Compound & Case & Functional & Remark & Shortest bond length between an O atom of the adsorbate and an Ti atom of the surface [Å] \\
\hline
HCOOH/Ti(0001), clean surface & non-dissociative adsorption, θ = 0.84 nm⁻² & vdW-DF2 & at best metastable, as a reacted form is lower in r2SCAN+rVV10 & 2.07 \\